{"compound": "La2SnBr2", "space_group": "R-3m", "system": "under biaxial strain of -2% in the (0001) plane", "method": "HSE06+D3", "volume [Å³/atom]": 35.5}